Simulation summary

We ran DFT-r2SCAN on the (112̄1) surface of Nb₅Ga₄ (#193) and found that its surface energy per unit area is 2.23 J m-2.

When the (201) surface of Sc₅HfC₄ (#12) is calculated with r2SCAN+rVV10, the surface energy per unit area is 1.84 J m-2.

When the (112̄0) surface of LaRhIn (#189) is calculated with DFT-r2SCAN, the surface energy per unit area is 1.07 J m-2.

When the (110) surface of YPt₂Ge (#62) is calculated with r2SCAN+rVV10, the surface energy per unit area is 1.55 J m-2.

When the (001) surface of MgSeO4 (Cmcm) is calculated with DFT-r2SCAN, the surface energy per unit area is 0.77 J m-2.

We ran r2SCAN+rVV10 on the (110) surface of NiOsSb4 (P2/m) and found that its surface energy per unit area is 0.87 J m-2.

We ran DFT-r2SCAN on the (311) surface of Mg₈Hg₄Zn₄TeS₁₅ (#8) and found that its surface energy per unit area is 0.49 J m-2.

We ran DFT-r2SCAN on the (114) surface of NiAl₂ (#139) (spin-unpolarized) and found that its surface energy per unit area is 1.73 J m-2.

We ran DFT-r2SCAN on the (110) surface of clinopyroxene ZnSiO₃ and found that its surface energy per unit area is 0.97 J m-2.

When the (102) surface of Rb₂CrO₄ (#62) (spin-unpolarized) is calculated with DFT-r2SCAN, the surface energy per unit area is 0.28 J m-2.

When the (011) surface of alpha-Zn₂V₂O₇ is calculated with DFT-r2SCAN, the surface energy per unit area is 0.56 J m-2.

We ran DFT-r2SCAN on the (110) surface of Hg₂₇OS₂₆ (#216) and found that its surface energy per unit area is 0.24 J m-2.

When the (001) surface of CaCuF4 (I4/mcm) is calculated with r2SCAN+U+rVV10, the surface energy per unit area is 0.85 J m-2.

When the (010) surface of Y₂AuTe (#63) is calculated with DFT-r2SCAN, the surface energy per unit area is 0.28 J m-2.

We ran r2SCAN+rVV10 on the (011) surface of NiGeSb (#61) (spin-unpolarized) and found that its surface energy per unit area is 1.17 J m-2.

When the (100) surface of GaMoO₄ (#12) is calculated with r2SCAN+U+rVV10, the surface energy per unit area is 1.51 J m-2.

We ran DFT-r2SCAN on the (410) surface of Pt2Ge3 (Pnma) and found that its surface energy per unit area is 1.08 J m-2.

When the (201̄) surface of BiO₂ (#15) is calculated with r2SCAN+rVV10, the surface energy per unit area is 1.12 J m-2.

When the (100) surface of Mg4Te3Se (Pmn21) is calculated with r2SCAN+rVV10, the surface energy per unit area is 0.47 J m-2.

When the (111) surface of Fe₂CoAl₄ (#139) is calculated with DFT-r2SCAN, the surface energy per unit area is 1.97 J m-2.

We ran DFT-r2SCAN on the (010) surface of α-NaVO3 (C2/c) and found that its surface energy per unit area is 0.40 J m-2.

We ran DFT-r2SCAN on the (112) surface of TiW₂Re (#71) and found that its surface energy per unit area is 3.25 J m-2.

When the (100) surface of Be₂PbSiP₄ (#82) is calculated with DFT-r2SCAN, the surface energy per unit area is 0.95 J m-2.

We ran r2SCAN+rVV10 on the (110) surface of Sr₂Pd₂Sb (#15) and found that its surface energy per unit area is 0.94 J m-2.